Calculated properties

crystal  space group  system  theory  remark  result
Ge (germanium)  Fd3̄m, cubic  C on Ge's site at the 90° Shockley partial, Burgers vector 1/6⟨112⟩, line along ⟨110⟩, glide plane (111), core structure: glide set, with the double-period reconstruction, one defect per 16.1 Å of line  dielectric-dependent r2SCAN hybrid on r2SCAN geometries  the same calculation in r2SCAN missed its lab check in Si; an electronic state is unsure  binding energy to the dislocation (positive if they attract, charge 0) 0.81 eV
SiC  P63mc  Sn on Si's site at the C core of the basal 90° Shockley partial, 4H polytype, Burgers vector 1/3⟨1-100⟩, line along ⟨11-20⟩, glide plane (0001), core structure: glide set, with the double-period reconstruction, one defect per 12.3 Å of line  dielectric-dependent r2SCAN hybrid on r2SCAN geometries  the same calculation in r2SCAN missed its lab check in Si  binding energy to the dislocation (positive if they attract, charge 0) 1.00 eV
Ru (ruthenium metal)  P6₃/mmc, hexagonal  Si on Ru's site at the prismatic ⟨a⟩ edge dislocation, 1/3⟨11-20⟩(11̄00) slip system, line direction ξ = [0001], 1 defect per 8.5 Å of line length  RPBE on PBEsol geometries  the same calculation in r2SCAN missed its lab check in other metals  binding energy to the dislocation (positive if they attract) 1.42 eV
Si (silicon)  Fd3̄m, cubic  interstitial C at the Lomer edge dislocation, Burgers vector 1/2⟨110⟩, line along ⟨110⟩, glide plane (001), core structure: 5/7 ring, one defect per 15.4 Å of line  r²SCAN  this method missed its lab check; the crystal between the cell's cores is strongly sheared  binding energy to the dislocation (positive if they attract, charge 0) 1.81 eV
GaN (gallium(III) nitride)  P6₃mc, hexagonal  Si on Ga's site at the perfect basal screw dislocation, Burgers vector 1/3⟨11-20⟩, line along ⟨11-20⟩, core structure: shuffle set, in the middle of a six-membered ring, one defect per 12.7 Å of line  r²SCAN  this method missed its lab check in Si  binding energy to the dislocation (positive if they attract, charge +1) 0.11 eV
Cu  Fm-3m  Bi on Cu's site at the 1/2⟨110⟩ edge dislocation, Burgers vector 1/2⟨110⟩, line along ⟨112⟩, glide plane (111), one defect per 8.7 Å of line  GGA-PBEsol  the same calculation in r2SCAN missed its lab check  binding energy to the dislocation (positive if they attract) 0.75 eV
GaAs  F-43m  interstitial Zn at the Ga core of the 90° Shockley partial, Burgers vector 1/6⟨112⟩, line along ⟨110⟩, glide plane (111), core structure: glide set, with the double-period reconstruction, one defect per 16.0 Å of line  r²SCAN  this method missed its lab check in Si  binding energy to the dislocation (positive if they attract, charge 0) 1.30 eV
Mo (molybdenum)  Im3̄m, cubic  Pd on Mo's site at the 1/2⟨111⟩ edge dislocation, b = 1/2⟨111⟩, line direction ⟨112⟩, slip plane (110), defect spacing of 7.7 Å along the line  r2SCAN on PBEsol geometries  this method missed its lab check in other metals  binding energy to the dislocation (positive if they attract) 1.03 eV
Fe (iron)  Im3̄m, cubic  Si on Fe's site at the 1/2⟨111⟩ edge dislocation, b = 1/2⟨111⟩, line direction ⟨112⟩, slip plane (110), defect spacing of 7.0 Å along the line  RPBE  the same calculation in r2SCAN missed its lab check; functionals differ widely in iron; may be wrong, to judge by measurements  binding energy to the dislocation (positive if they attract) 0.40 eV
AlN  P63mc  Al vacancy at the threading mixed (a+c) dislocation, Burgers vector 1/3⟨11-23⟩, line along [0001], glide plane (1-100), lowest core structure found, one defect per 10.0 Å of line  r²SCAN  this method missed its lab check in Si; the core shifts or is rebuilt, so it depends on the defects' spacing; may not be converged with the cell's size  binding energy to the dislocation (positive if they attract, Fermi level at mid-gap, charge -1 at the core and -2 in the bulk) 5.62 eV; binding energy to the dislocation (positive if they attract, charge +1) 6.97 eV; binding energy to the dislocation (positive if they attract, charge 0) 6.07 eV; binding energy to the dislocation (positive if they attract, charge -1) 6.18 eV; binding energy to the dislocation (positive if they attract, charge -2) 4.88 eV; binding energy to the dislocation (positive if they attract, charge -3) 4.53 eV
InP  F-43m  Si on In's site at the In core of the 30° Shockley partial, Burgers vector 1/6⟨112⟩, line along ⟨110⟩, glide plane (111), core structure: glide set, with its core atoms paired along the line, one defect per 16.7 Å of line  HSE06 on r2SCAN geometries  the same calculation in r2SCAN missed its lab check in Si; includes the potential of a charged line, which depends on the cell  binding energy to the dislocation (positive if they attract, charge +1) 0.74 eV
Rh (rhodium metal)  Fm3̄m, cubic  interstitial Rh at the 1/2⟨110⟩ edge dislocation, b = 1/2⟨110⟩, line direction ⟨112⟩, slip plane (111), defect spacing of 9.3 Å along the line  GGA-PBEsol  the same calculation in r2SCAN missed its lab check in other metals; may not be converged with the cell's size  binding energy to the dislocation (positive if they attract) 4.39 eV
Al (aluminum)  Fm3̄m, cubic  Hf on Al's site at the 1/2⟨110⟩ edge dislocation, b = 1/2⟨110⟩, line direction ⟨112⟩, slip plane (111), defect spacing of 9.8 Å along the line  RPBE on PBEsol geometries  the same calculation in r2SCAN missed its lab check  binding energy to the dislocation (positive if they attract) 0.15 eV
Ir (iridium)  Fm3̄m, cubic  Co on Ir's site at the 1/2⟨110⟩ 60° dislocation, b = 1/2⟨110⟩, line direction ⟨110⟩, slip plane (111), defect spacing of 8.1 Å along the line  GGA-PBEsol  the same calculation in r2SCAN missed its lab check in other metals  binding energy to the dislocation (positive if they attract) 0.52 eV
W (tungsten)  Im3̄m, cubic  interstitial C at the 1/2⟨111⟩ screw dislocation, slip vector 1/2⟨111⟩, line sense along ⟨111⟩, one defect per 8.2 Å of dislocation length  GGA-PBEsol  the same calculation in r2SCAN missed its lab check  binding energy to the dislocation (positive if they attract) 1.72 eV